DFT results

crystal  symmetry  system  functional  ⟨δ⟩ relative to the SmPd3 source [mm/s]
Gd3CI3  #11  155Gd Mössbauer parameters  r2SCAN+rVV10  0.48
Gd3NbO7  #62  155Gd Mössbauer parameters  r2SCAN  0.54
Gd2WO6  #13  155Gd Mössbauer parameters  r2SCAN  0.55
La3Gd5O12  #24  155Gd Mössbauer parameters  r2SCAN  0.50
Gd3Pd2  P21/c  155Gd Mössbauer spectrum  r2SCAN  0.08
Gd3Ni8Al  #194  155Gd Mössbauer parameters  r2SCAN  0.10
Gd4RuCd  #216  155Gd Mössbauer parameters  r2SCAN  0.08
Gd4SiCl6  Pbam  155Gd Mössbauer spectrum  r2SCAN+rVV10  0.60
Gd4PdCd  #216  155Gd Mössbauer parameters  r2SCAN  0.12
Gd4NiO4Se4  #12  155Gd Mössbauer parameters  r2SCAN  0.53
Gd6FeBi2  P-62m  155Gd Mössbauer spectrum  r2SCAN+rVV10  0.33
Gd3UO4Br4  #38  155Gd Mössbauer parameters  r2SCAN+rVV10  0.55